gas-phase reaction InMe2(O2CH) → InMe2 + O2CH; a collision-limit estimate on r2SCAN-D4//PBE0-D3(BJ) (remark: not checked against measurements); upper-limit estimate of log10(k_∞ / s⁻¹) at T = 200 °C -26.3; upper-limit estimate of log10(k_∞ / s⁻¹) at T = 300 °C -18.3; upper-limit estimate of log10(k_∞ / s⁻¹) at T = 400 °C -12.7
isolated neutral Al–Cd diatomic system, lowest-energy state found, with respect to the isolated atoms; scalar-relativistic Hartree-Fock (remark: not checked against measurements); energy relative to the separated atoms at R = 0.5 Å 1184.3 eV; energy relative to the separated atoms at R = 0.6 Å 680.7 eV; energy relative to the separated atoms at R = 0.7 Å 419.7 eV; energy relative to the separated atoms at R = 0.8 Å 270.5 eV; energy relative to the separated atoms at R = 0.9 Å 170.9 eV; energy relative to the separated atoms at R = 1 Å 106.9 eV
CH2C(O)O* → CHC(O)O* + H* on Mo(321); r2SCAN+rVV10//rev-vdW-DF2 (remark: the same calculation in rev-vdW-DF2 missed its lab check); E_a from the adsorbed reactant 0.62 eV
the gas-phase dissociative ionization e⁻ + Si(NMe2)(OMe)2 → Si(NMe2)(OMe) + OCH3⁺ (rearranged) + 2 e⁻; CCSD(T)//ωB97X-D3(BJ) (remark: not checked against measurements); reaction threshold energy from thermochemistry at 0 K 9.92 eV
an adatom of Ag on free-standing monolayer phosphorene; rev-vdW-DF2 (remark: not checked against measurements); E_form (neutral, fcc Ag reference) 1.42 eV
InGaZnO4 in the amorphous state, O atom (bonded to 3 In and 1 Zn; 3.52 Å from the defect) at interstitial H (charge -1; as H on metal; nearest metals In at 1.8 Å, In at 2.0 Å, Ga at 3.0 Å, Ga at 3.0 Å and In at 3.1 Å); DFT (r2SCAN) (remark: such values missed their lab check; a learned potential made the glass; usually not the lowest form at this charge; includes a lasting rearrangement of the glass); ¹⁷O quadrupole coupling constant (C_Q) 1.58 MHz; quadrupole asymmetry parameter η 0.57
gas-phase reaction InH3(AsH3) → InH3 + AsH3; r2SCAN-D4//PBE0-D3(BJ) (remark: this method missed its lab check); bond dissociation enthalpy at 298 K 34.6 kJ/mol
scission of surface-bound CNH into surface-bound NH and a carbon adatom on W(110); harmonic transition-state theory on r2SCAN+rVV10//rev-vdW-DF2 (remark: the same calculation in rev-vdW-DF2 missed its lab check on barriers); log10 k_f(200 °C) in s⁻¹ 2.8; log10 k_f(300 °C) in s⁻¹ 4.6; log10 k_f(400 °C) in s⁻¹ 5.9; base-10 logarithm of the per-site reverse rate constant in s⁻¹ at 300 °C and unit coverages -7.5
a-HfO2 with 6.7 F/nm², ligand transfer F* + BCl3 → Cl* + BFCl2, which hands Cl to a top Hf atom (originally bonded to 5 F and 1 O), surface unit cell of 1.19 nm²; HSE06-D3(BJ)//r2SCAN+rVV10 (remark: r2SCAN+rVV10 missed its lab check on barriers; a higher saddle may lie on the way; a lower path may exist; much of the barrier may be the way back from a partly reacted state; one patch of a glass that a learned potential made; the barrier may be largely the molecule's release from another site; the surface is metastable, as it has a lower form); E_a from the adsorbed state 1.31 eV; relative energy of the transition state, with the separated reactants as zero -0.11 eV; activation energy of the reverse reaction, measured from the adsorbed products 0.65 eV
2H-WSe2, (V_{W} + H_{i}) complex, 2H polytype, at the measured lattice, charge -1, C2v symmetry, local vibrational mode: the highest of 3, an asymmetric W-H-W stretch; RPBE (remark: the ground state's spin is unsure; may depend on the cell's size and k-points; rough, as the stretch pulls hard on its neighbours); harmonic vibrational wavenumber 1270 1/cm
alpha-TeO2, Zn_{Te} center; DD-RSH-CAM (remark: the host's gap may be too wide); charge-state transition level (0/2-) referenced to the VBM 1.54 eV; charge-state transition level (0/2-) under the CBM 3.39 eV
the reaction ScBr3* + Al* → ScBr2* + AlBr* on Al/Sc-terminated Al3Sc(111); harmonic transition-state theory on RPBE//rev-vdW-DF2; log10(k_f/s⁻¹) at 200 °C, per site at unit coverages 5.0; log10(k_f/s⁻¹) at 300 °C, per site at unit coverages 6.3; log10(k_f/s⁻¹) at 400 °C, per site at unit coverages 7.2; base-10 logarithm of the per-site reverse rate constant in s⁻¹ at 300 °C and unit coverages 10.3
Si27C18O45H54 model of organosilicate glass (SiCOH) with a methyl-to-silicon ratio of 2:3, reaction Si-O + HF → Si-F + H-O of one molecule with one Si-O bond, lowest located in a site search for this bond type; r2SCAN+rVV10 (remark: this method missed its lab check on reaction energies; the glass is a bond-switching model); net reaction energy E_rxn (reference: molecule in vacuum and empty glass matrix, negative values favorable) -0.81 eV
amorphous In-Zn oxide (In:Zn = 5:1), In atom (with a share of the trapped electrons; neighbours O at 2.10, 2.13, 2.17 and 2.28 Å; nearest metal In at 2.83 Å; 4.34 Å from the defect) at interstitial H (charge -1; as a hydroxyl; nearest metals In at 2.4 Å, In at 2.7 Å, In at 2.7 Å, In at 2.7 Å and In at 2.8 Å); DFT (r2SCAN) (remark: not checked against measurements; a learned potential made the glass; it may ionize in a larger cell; metals trap two of the electrons, and in HSE06 such forms are almost never as stable as charge +1; without the cell's charged background, about 0.2 eV higher per unit of positive charge; with the core hole its sign may differ); initial-state In 1s binding energy relative to the average for indium in the defect-free film 0.05 eV; initial-state contribution to the In 1s binding energy shift, referenced to the same atom with no defect present -0.17 eV
an isolated pair of neutral Br and Cs atoms, lowest electronic state found, spin-unrestricted; scalar-relativistic MP2 (remark: unlike r2SCAN's); N↑ − N↓ at 1.3 Å separation 0.00; N↑ − N↓ at 1.4 Å separation 0.00
reaction Ta(N(CH3)2)(NH3)* → Ta(HN(CH3)2)(NH2)* on N-terminated ε-TaN(10-11); rev-vdW-DF2 (remark: this method missed its lab check); E_a from the adsorbed reactant 0.87 eV